Computed values

Task: estimate the transition-state theory on rev-vdW-DF2//r²SCAN+rVV10 result for the reaction SiMe3Cl → SiMe3* + Cl* (SiMe3Cl = chlorotrimethylsilane) on a-HfO2 (6.7 OH/nm²) (1.19 nm² periodic slab, gas held at 10 Pa) (remark: this method missed its lab check on sticking probabilities; a lower path may exist; one patch of a glass that a learned potential made; with estimated vibrations).
Answer: log10 of the rate constant of the reaction from the adsorbed state in s⁻¹ (250 °C) 1.8

Task: estimate the transition-state theory on optB88-vdW//r²SCAN+rVV10 result for the reaction MoCl5 → MoCl4* + Cl* at a full inhibitor layer of methanesulfonic acid (bound by MeSO3H → CH3SO3* + ½ H2; 5.9 per nm²) on bare Mo(110) (1.54 nm² cell, gas at 10 Pa) (remark: not checked against measurements; each molecule is taken to wait as the bound ion; the adsorbed precursor is ionized, so this holds only at about one per cell; the inhibitors move aside, over an unknown barrier; with estimated vibrations).
Answer: log10 of the rate constant of the reaction from the adsorbed state in s⁻¹ (400 °C) -9.9